Simulation summary

| crystal | symmetry | case | theory | result |
|---|---|---|---|---|
| tetragonal Ti4WRu3 | P4/mmm | - | PET-MAD-S 1.6 (machine-learned potential) | atomic volume 14.9 Å3/atom |
| RuPtCoNi2Al3 | R3m | 2 + 2 superlattice | r2SCAN | electronic density of states near the Fermi level (within about 0.4 eV) 0.547 states/eV per atom; degree of spin polarisation around E_F -30.78 %; maximum local spin moment 2.108 μB |